{"formula": "RbYW2O8", "sg": "P4/nnc", "xc": "HSE06 hybrid DFT", "theoretical VBM–CBM gap [eV]": 6.07}
{"formula": "SrLaAsTe", "sg": "P4/mmm", "xc": "DFT (PBE)", "theoretical VBM–CBM gap [eV]": 0.24}
{"formula": "lithium nitridovanadate (Li7VN4)", "sg": "I-42m", "xc": "an optimally tuned hybrid", "theoretical VBM–CBM gap [eV]": 4.29}
{"formula": "NdPS", "sg": "Pnma", "xc": "GW (G0W0@r2SCAN)", "remark": "4f levels left out", "theoretical VBM–CBM gap [eV]": 1.03}
{"formula": "CrNbN", "sg": "P4/nmm", "xc": "DFT-LDA", "theoretical VBM–CBM gap [eV]": 0.00}
{"formula": "AgBi2O2I3", "sg": "P4/nmm", "xc": "HSE06 hybrid DFT", "theoretical VBM–CBM gap [eV]": 1.38}
{"formula": "RbMn2AsS", "sg": "I4mm", "xc": "HSE06 hybrid DFT", "theoretical VBM–CBM gap [eV]": 1.60}
{"formula": "BaLaF4", "sg": "P4/mmm", "xc": "r2SCAN meta-GGA", "theoretical VBM–CBM gap [eV]": 0.00}
{"formula": "Bi2PoO2", "sg": "I4/mmm", "xc": "HSE06 hybrid DFT", "theoretical VBM–CBM gap [eV]": 0.00}
{"formula": "Ca5CdSn3", "sg": "R-3m", "xc": "r2SCAN meta-GGA", "theoretical VBM–CBM gap [eV]": 0.00}
{"formula": "KCuMoS4", "sg": "I-4", "xc": "HSE06 hybrid DFT", "theoretical VBM–CBM gap [eV]": 1.90}
{"formula": "NaBC2O6", "sg": "I-42d", "xc": "r2SCAN meta-GGA", "theoretical VBM–CBM gap [eV]": 5.26}
{"formula": "Li2MgBi", "sg": "Fm-3m", "xc": "r2SCAN meta-GGA", "theoretical VBM–CBM gap [eV]": 0.00}
{"formula": "NeSrTa2O6", "sg": "P4/mmm", "xc": "HSE06 hybrid DFT", "theoretical VBM–CBM gap [eV]": 3.51}
{"formula": "Li2MnTeO6", "sg": "P-31c", "xc": "r2SCAN+U", "theoretical VBM–CBM gap [eV]": 3.22}
{"formula": "Mn3Co3Al2", "sg": "Pn-3m", "xc": "r2SCAN meta-GGA", "theoretical VBM–CBM gap [eV]": 0.00}
{"formula": "LaIrSi", "sg": "P4/nmm", "xc": "DFT (PBE)", "theoretical VBM–CBM gap [eV]": 0.00, "measured": "LaIrSi (LaIrSi (ZrOS) type, P213): band gap 0 eV (a metal, no gap)"}
{"formula": "TlSc5S8", "sg": "C2/m", "xc": "r2SCAN meta-GGA", "theoretical VBM–CBM gap [eV]": 1.80}
{"formula": "Sr2PdH4", "sg": "Cmc2_1", "xc": "HSE06 hybrid DFT", "theoretical VBM–CBM gap [eV]": 2.13}
{"formula": "Cu4TiS4", "sg": "I-42m", "xc": "DFT (PBE)", "theoretical VBM–CBM gap [eV]": 1.43}
{"formula": "K2TiReO6", "sg": "Fm-3m", "xc": "DFT (PBE)", "theoretical VBM–CBM gap [eV]": 0.00}
{"formula": "Ruddlesden-Popper Sr2HfO4", "sg": "I4/mmm", "xc": "HSE06 hybrid DFT", "theoretical VBM–CBM gap [eV]": 5.27}
{"formula": "Zr6CoSn2", "sg": "P-62m", "xc": "r2SCAN meta-GGA", "theoretical VBM–CBM gap [eV]": 0.00}
{"formula": "rock-salt MgS", "sg": "Fm-3m", "xc": "HSE06 hybrid DFT", "theoretical VBM–CBM gap [eV]": 3.80}
{"formula": "Ge3TeCl4", "sg": "C2", "xc": "HSE06 hybrid DFT", "theoretical VBM–CBM gap [eV]": 2.27}
{"formula": "Ba2InHO3", "sg": "Immm", "xc": "HSE06 hybrid DFT", "theoretical VBM–CBM gap [eV]": 4.15}
{"formula": "rubidium hexafluoroantimonate (RbSbF6)", "sg": "R-3", "xc": "HSE06 hybrid DFT", "theoretical VBM–CBM gap [eV]": 7.74}
{"formula": "ordered InTe0.5S0.5", "sg": "R3m", "xc": "r2SCAN+rVV10", "theoretical VBM–CBM gap [eV]": 0.81}
{"formula": "NaBe2BO3F2", "sg": "P6_3", "xc": "HSE06 hybrid DFT", "theoretical VBM–CBM gap [eV]": 8.49}
{"formula": "Ba2ReO4", "sg": "I4/mmm", "xc": "r2SCAN+rVV10", "theoretical VBM–CBM gap [eV]": 1.01}
{"formula": "metaboric acid (HBO2)", "sg": "Pna2_1", "xc": "HSE06 hybrid DFT", "theoretical VBM–CBM gap [eV]": 8.94}
{"formula": "Cs3InSn4", "sg": "Cmcm", "xc": "HSE06 hybrid DFT", "theoretical VBM–CBM gap [eV]": 1.15}